Computed values

We ran r2SCAN meta-GGA on Cu6Ni2O7 in Fm-3m and found that its ΔH$_f$ is -0.66 eV/atom.